Simulation summary

Crystal  Symmetry  System  Theory  Remark  Surface formation energy [J/m2]
TiFeP  P-62m  (10-10) surface plane, 20.4 Å slab  DFT (PBEsol)  -  2.93
BaSrCuGe  R3m  (11-20) surface, 6.5 Å film  r2SCAN+rVV10  -  0.70
Sc2CoSiGe  C2/m  (0 1 0) surface plane, 7.8 Å slab  r2SCAN+rVV10  -  2.29
Ba2Ca3Ag2  C2/m  (110) surface, 4.2 Å film  r2SCAN meta-GGA  -  0.52
SrNiSiN  P4/nmm  (1 0 0) surface plane, 5.6 Å slab  HSE06 hybrid DFT  doubtful: it includes the strain energy of another functional's geometry  1.35
Sc2Pd2Sn  R-3m  (0001) surface plane, 4.9 Å slab  r2SCAN meta-GGA  -  1.32
CdSb2  P-3m1  (0001) surface plane, 16.4 Å slab  HSE06 hybrid DFT  doubtful: it includes the strain energy of another functional's geometry  0.87
La8Al2Ge  C2/m  (010) surface, 7.8 Å film  HSE06 hybrid DFT  doubtful: it includes the strain energy of another functional's geometry  0.83
NaBH3  P-1  (1 1 0) surface plane, 11.2 Å slab  r2SCAN meta-GGA  -  0.19
K2CdGeO4  I-4  (100) surface, 5.9 Å film  r2SCAN+D3(BJ)-ATM  -  0.46
In2Ga3As4Sb  I-4m2  (100) surface, 8.4 Å film  DFT (PBEsol)  -  0.54
NaLiZnSe2  C2/m  (0 1 0) surface plane, 4.0 Å slab  r2SCAN+rVV10+SOC  doubtful: it includes the strain energy of another functional's geometry  0.51
La2Pd6P  R-3m  (0001) surface plane, 11.3 Å slab  HISS  doubtful: it includes the strain energy of another functional's geometry  0.93
Hf5C4N  C2/m  (1 0 0) surface plane, 4.7 Å slab  r2SCAN meta-GGA  -  4.37
Fe3Ni4Ga  I4/mmm  (100) surface, 5.3 Å film  SevenNet-l3i5 (machine-learned potential)  -  2.07
BaAgBi  P4/nmm  (1 0 0) surface plane, 10.0 Å slab  DFT-LDA  doubtful: it includes the strain energy of another functional's geometry  0.72
RhNiAl2  Fm-3m  (110) surface, 8.3 Å film  HSE06 hybrid DFT  doubtful: it includes the strain energy of another functional's geometry  1.60
Ta5Ru6Ni  Immm  (0 0 1) surface plane, 19.1 Å slab  HSE06 hybrid DFT  doubtful: it includes the strain energy of another functional's geometry  2.84
LaVO4 (lanthanum vanadate)  P4/nbm  (1 0 0) surface plane, 11.5 Å slab  MS-B86bl  doubtful: it includes the strain energy of another functional's geometry  0.24
WIrRh  P21/m  (0 1 0) surface plane, 4.3 Å slab  r2SCAN meta-GGA  -  2.56
TaNbInC  P-6m2  (11-20) surface plane, 6.3 Å slab  PET-OMat-S (machine-learned potential)  -  2.17
ordered Ga0.8Al0.2As0.8Sb0.2  R3m  (11-20) surface plane, 6.1 Å slab  DFT (PBEsol)  -  0.68
InAuNiSn  C2/m  (0 1 0) surface plane, 6.2 Å slab  r2SCAN+rVV10  -  1.21
TbPtP  P-6m2  (11-20) surface plane, 4.1 Å slab  LDA+U  doubtful: it includes the strain energy of another functional's geometry  1.51
Mg3Sc4Hf  P4/mmm  (1 1 0) surface plane, 9.1 Å slab  PET-MAD-S 1.6 (machine-learned potential)  -  1.18
Zr2PdAl2  P4/mbm  (100) surface, 19.4 Å film  HSE06 hybrid DFT  doubtful: it includes the strain energy of another functional's geometry  2.01
Pt5Ni7  C2/m  (0 0 1) surface plane, 5.5 Å slab  MEAM (force field)  -  1.93
Ti2TaRh3  P4/mmm  (1 1 0) surface plane, 8.2 Å slab  HSE06 hybrid DFT  doubtful: it includes the strain energy of another functional's geometry  2.21
SrPt2Zn4  P42/mnm  (1 0 0) surface plane, 11.5 Å slab  optB88-vdW  doubtful: it includes the strain energy of another functional's geometry  1.63
SrHN  Cmcm  (1 0 0) surface plane, 12.9 Å slab  HSE06 hybrid DFT  -  0.43
CuBi3O6  P2/m  (1 1 0) surface plane, 12.6 Å slab  r2SCAN+D4  -  0.55
Sc2Se  Pnma  (100) surface, 14.4 Å film  vdW-DF3-opt1  doubtful: it includes the strain energy of another functional's geometry  1.10